DFT results

We ran PBEsol on a neutral Cd-on-Zn antisite in MgCd2ZnO4 (R3m) (32-atom cell) and found that its calculated widest gap near the Fermi level is 0.203 eV and its calculated gap between filled and empty levels is 0.203 eV.